Calculated properties

Calculations on single Y adatom on a free-standing pristine 1T-TiS2 monolayer with RPBE on r2SCAN+rVV10 geometries (remark: not checked against measurements) yield an out-of-plane migration barrier through the layer from the landing site of 2.96 eV.